First-principles data

crystal  case  functional  remark  result
polar Pca2₁ ZrO2 with cation-site fractions of 6.25% La and 6.25% Ta  stress-free, one Zr28La2Ta2O64 SQS, homogeneous ferroelectric reversal, oxygen shifting across the cation planes via the Pbcm phase  LDA  not checked against measurements  barrier height for polarization switching 121.0 meV per formula unit; energy difference between the reversed and initial states at fixed dopant positions -0.2 meV per formula unit; Psp (half the switching charge along c) 67.1 μC/cm2
MeSH adsorbed on amorphous SiO2 with 2.1 OSiMe3 and 2.1 OH per nm²  adsorbed as the whole molecule, 0.69 per square nanometre  rev-vdW-DF2//r²SCAN+rVV10  not checked against measurements; distant slab atoms move, so it may depend on the cell's size; one small patch, and a learned potential made the glass; the surface is metastable, as it has a lower form  Ead (negative values indicate attraction to the surface) -0.46 eV
gas-phase reaction SnCl2 + NH3 → SnCl(NH2) + HCl  -  PBE0-D3(BJ)  not checked against measurements  ΔH_rxn at 298 K 81.9 kJ/mol; molar reaction entropy Δ_rS_m at 298 K and 1 bar -1 J/(mol K)
gas-phase dissociative ionization e⁻ + SiEt2Cl → SiEtCl⁺ + C2H5 + 2 e⁻  -  B2GP-PLYP-D3(BJ)//ωB97X-D3(BJ)  not checked against measurements  thermochemical threshold at 0 K 10.51 eV
monoclinic HfO2  Zr(Hf), total magnetic moment 0 μB for q = 0 and 1 μB for q = -1  HISS  this method missed its lab check  (0/-) acceptor level above the valence band 6.31 eV; (0/-) acceptor level below the conduction band 0.27 eV
CNH2 adsorbed on RhSi(011) (MnP type, b < a < c setting) with Si termination  -  rev-vdW-DF2  this method missed its lab check  ΔEf (vs. CH4(g), NH3(g), H2(g)) 1.97 eV
bixbyite In2O3  Zn(In), charge 0, spin 1/2, on the In site with 6 O at a mean 2.19 Å, about C2 symmetry, nucleus: O with 4 In at 2.18 to 2.26 Å, 2.92 Å from the atom with the most spin, mean of 2 alike  r²SCAN on HSE06 geometries  a lower, rearranged state exists  eQV_zz/h at the ¹⁷O nucleus 2.04 MHz; Voronoi spin population of the atom 0.030 electrons
low-density amorphous structure of InGaZnO4 at 4.75 grams per cubic centimetre  Ga atom (with a share of the trapped electrons; neighbours O at 1.85, 1.88 and 2.02 Å; nearest metal In at 2.88 Å; 1.4 Å from the defect) at an O vacancy (charge 0; the missing O was bonded to 2 In and 1 Ga; nearest metals Ga at 1.4 Å, In at 1.7 Å, In at 2.3 Å, Ga at 3.3 Å and Zn at 3.8 Å)  HSE06 ΔSCF on r²SCAN geometries  not checked against measurements; a learned potential made the glass  Ga 2p core-level binding energy shift relative to the Ga average in the defect-free film -0.29 eV
bilayer BN (0° twist, sliding from Ab Bc to Ab Ca)  biaxially strained by +2%, stacking written from the bottom layer up, anion sites capitalized  LDA  not checked against measurements; the LDA lacks long-range dispersion  binding energy per area between adjacent layers 10.34 meV/Å²
(111) surface of TiN with a full oxygen overlayer where the next nitrogen layer would lie and hydrogen on every third oxygen atom  N atom (in C8H27MoN4; bonded to 2 C and Mo) of reacted Mo(NMe2)4 (turned into C8H27MoN4 (with H3 from the slab, on O)), areal coverage of 1.08 per square nanometer  r²SCAN on r²SCAN+rVV10 geometries  an idealized termination; other products may be lower; the hole is probably overscreened in this small cell; a charge-transfer final state, so the main line may lie higher  Bader charge of N with the core hole (hole charge included) -1.14 e; adsorbate Bader electron gain in the core-hole state (overstates charge transfer) 0.87
Si(100)-(2×1), with one Cl on each dimer atom  etch step (*Si)2(*SiCl)SiCl + HCl(g) → (*Si)2SiCl2 + *SiHCl (HCl breaking the Si-Si dimer bond; biaxially strained by -2%), 1.14 nm² cell  r²SCAN+rVV10  its k-points omit Γ, so the gap may be too wide  position of the slab's highest filled level prior to reaction, with the vacuum level set to zero -6.03 eV; E_LUMO − E_vac of the slab before reaction -4.59 eV
Si(001)-supported HfO2/SiO2 containing La dopants  Si atom (bonded to 1 O at 1.73 Å and 2 Si at 2.40 Å; 0.0 Å from the defect's centre; 0.2 Å into the Si from the Si/SiO2 interface at the channel's upper face) at a Si dangling bond (backed by two Si and one O) (charge -1; 0.2 Å into the Si from the Si/SiO2 interface at the channel's upper face) in a stack  PBEsol ΔSCF on HSE06 geometries  atoms' shifts narrowly missed their lab check; one small model of the interface; the frozen core made Si's shifts 12% too large in test molecules  Si 2p core-level shift relative to the same atom in the defect-free structure -1.43 eV; initial-state Si 2p binding energy shift relative to the same atom in the defect-free structure -1.08 eV; final-state contribution to the Si 2p core-level shift relative to the same atom without the defect -0.35 eV
H2* dissociation to 2 H* on C6H6/Mo(110) at a coverage of 1.1 C6H6/nm²  slab area 1.75 × 10⁻¹⁴ cm² per cell  optB88-vdW//rev-vdW-DF2  the same calculation in rev-vdW-DF2 missed its lab check on clean surfaces' barriers  forward activation barrier from the adsorbed reactant 0.10 eV; reverse activation barrier from the separately adsorbed products 1.14 eV; transition-state energy relative to the gas-phase reactant -0.25 eV
aqueous half-reaction [SnCl(OH)3(H2O)2] + 2 H⁺ + 2 e⁻ ⇌ [SnCl(OH)(H2O)2] + 2 H2O  -  r²SCAN-D4/SMD//B3LYP-D4 with 12 explicit outer waters  the method's mean absolute error on like measurements is 0.30 V  standard electrode potential vs SHE 0.01 V
a shorted capacitor of tetragonal (P4mm) KNbO3 (001) between SrO-ended SrMoO3(001) electrodes  17 cation planes thick, ending in NbO2, cubic perovskite SrMoO3 strained to fit the film, abrupt single-domain model  LDA on r²SCAN+rVV10 geometries  not checked against measurements; sensitive to the k-mesh; carriers spilled into the film in r2SCAN+rVV10, so barriers and fields reflect a pinned band edge, not the interface; rough, as the potential in the film isn't linear  normal component of the electric field within the film (negative if directed against the polarisation) 0.0 MV/cm
a-InGaZnO (In:Ga:Zn = 2:2:1)  In atom (bonded to 5 O and 1 H; to 6 O without the defect; 1.98 Å from the defect) at interstitial H (charge -1; as H on metal; nearest metals In at 1.9 Å, In at 2.0 Å, Ga at 2.8 Å, Ga at 3.0 Å and In at 3.3 Å)  r2SCAN  not checked against measurements; a learned potential made the glass; usually not the lowest form at this charge; without the cell's charged background, about 0.2 eV higher per unit of positive charge; with the core hole its sign may differ  initial-state contribution to the In 1s binding energy shift from the average over In atoms in the defect-free film -0.18 eV; initial-state In 1s core-level binding energy shift relative to the same atom in the defect-free structure -0.15 eV